DFT results

GaAs (gallium arsenide), Si-vacancy pair (Si_As–V_As), spin magnetic moments of 1 and 0 μB in charge states +1 and 0, respectively by HSE06 + one-dimensional multiphonon theory (remark: one charge is never the lowest (negative U); one vibration describes it poorly; such values missed their lab check badly, and real capture can be far faster) → direct multiphonon capture cross-section at 300 K (hole capture at charge 0) 7.3e-18 cm², direct multiphonon capture cross-section at 150 K (hole capture at charge 0) 2.2e-20 cm², direct multiphonon capture cross-section at 450 K (hole capture at charge 0) 4.5e-17 cm², direct multiphonon capture coefficient at 300 K (hole capture at charge 0) 1.1e-10 cm³/s, activation energy of the capture cross-section near 300 K (hole capture at charge 0) 0.14 eV
monoclinic ZrO2 [P21/c], Mn on Zr's site, net spin 3 μB at charge 0 and 4 μB at charge -1 by HISS + one-dimensional multiphonon theory with HSE06 coupling (remark: the host also self-traps holes; other routes probably dominate; depends on where the coupling is taken; such values missed their lab check badly, and real capture can be far faster) → direct multiphonon capture cross-section at 300 K (hole capture at charge -1) 5.7e-16 cm²
bixbyite In2O3 [Ia-3], interstitial N, net spin 1 μB at charge +4 and 0 μB at charge +3, in a metastable form at charge +3 by HISS + one-dimensional multiphonon theory with HSE06 coupling (remark: the same atoms are lower as another defect; near or past the s-wave limit, so it only shows fast capture; such values missed their lab check badly, and real capture can be far faster) → direct multiphonon capture cross-section at 300 K (electron capture at charge +4) 1.5e-13 cm²
o-hafnium oxide [Pca21], W incorporated on the Hf sublattice (W_Hf), spin magnetic moments of 3 and 2 μB in charge states -1 and -2, respectively by HSE06 + one-dimensional multiphonon theory (remark: one charge is never the lowest (negative U); from an extrapolated curve; such values missed their lab check badly, and real capture can be far faster) → direct multiphonon capture cross-section at 300 K (electron capture at charge -1) 7e-17 cm², direct multiphonon capture cross-section at 150 K (electron capture at charge -1) 1.2e-17 cm², direct multiphonon capture cross-section at 450 K (electron capture at charge -1) 1.5e-16 cm², direct multiphonon capture coefficient at 300 K (electron capture at charge -1) 5.9e-10 cm³/s, activation energy of the capture cross-section near 300 K (electron capture at charge -1) 0.06 eV
wurtzite ZnO [P63mc], Tc on Zn's site, net spin 2 μB at charge +3 and 1 μB at charge +2 by r2SCAN + one-dimensional multiphonon theory with HSE06 coupling (remark: the spin is unsure; the repulsion is overstated; such values missed their lab check badly, and real capture can be far faster) → direct multiphonon capture cross-section at 300 K (hole capture at charge +2) 1.4e-22 cm²
monoclinic gallium oxide, Ca-vacancy pair (Ca_Ga–V_Ga), Ga sites with 4 O ligands, mean bond length 1.84 Å, and 6 O ligands, mean bond length 2.00 Å, net spin moment 2 μB when the charge is 0 and 1 μB when it is -1 by DD-r2SCAN + one-dimensional multiphonon theory with HSE06 coupling (remark: the same atoms are lower as another defect; from an extrapolated curve; such values missed their lab check badly, and real capture can be far faster) → direct multiphonon capture cross-section at 300 K (electron capture at charge 0) 3.6e-22 cm²
AlN (aluminum nitride), C incorporated on the Al sublattice (C_Al), net magnetization 1 μB (q = -2), 0 μB (q = -3), metastable geometry for q = -2 by DD-r2SCAN + one-dimensional multiphonon theory with HSE06 coupling (remark: one charge is never the lowest (negative U); such values missed their lab check badly, and real capture can be far faster) → direct multiphonon capture cross-section at 300 K (electron capture at charge -2) 7.9e-21 cm²
wurtzite GaN [P63mc], vacancy of Ga next to interstitial F, net spin 2 μB at charge 0 and 1 μB at charge -1 by r2SCAN + one-dimensional multiphonon theory with HSE06 coupling (remark: the same atoms are lower as another defect; the spin is unsure; from an extrapolated curve; other routes probably dominate; such values missed their lab check badly, and real capture can be far faster) → direct multiphonon capture cross-section at 300 K (hole capture at charge -1) 8.2e-18 cm²